Crystal	System	Theory	Remark	Result
bare TiN(100)	reaction CH3S* → CH3* + S* at a full inhibitor layer of methanethiol (bound by MeSH → CH3S* + ½ H2; 6.2 per nm²), 1.78 nm² cell	transition-state theory on optB88-vdW//r2SCAN+rVV10	r2SCAN+rVV10 missed its lab check on layers' densities and losses; the products may lie far above their lowest places	log10 of the back-reaction rate constant in s⁻¹ at 250 °C 6.1
clean W(110) surface	reaction C4H10O3P* + H2O → BuPO3H2 + OH* at a full inhibitor layer of butylphosphonic acid (bound by BuPO3H2 → PC4H10O3* + ½ H2; 5.4 per nm²), 1.48 nm² supercell, gas pressure 10 Pa	transition-state theory on optB88-vdW//r2SCAN+rVV10	r2SCAN+rVV10 missed its lab check on layers' densities and losses; other bonds change too	log10 of the back-reaction rate constant in s⁻¹ at 250 °C 10.7; E$_a$ for desorption of the gaseous product (Arrhenius, 250 °C) 1.05 eV; log10 k$_{des}$ (k$_{des}$ in s⁻¹) for the gaseous product at 250 °C 12.7
bare Mo(110)	reaction MoCl5 → MoCl4* + Cl* at a full inhibitor layer of butanoic acid (bound by nPrCOOH → C4H7O* + O* + ½ H2; 3.9 per nm²), less one molecule per cell,, 1.54 nm² cell, gas at 10 Pa	transition-state theory on optB88-vdW//r2SCAN+rVV10	not checked against measurements; other bonds change too; with estimated vibrations	log10 of the back-reaction rate constant in s⁻¹ at 400 °C 7.6; log10 of the reaction probability at 400 °C 0.0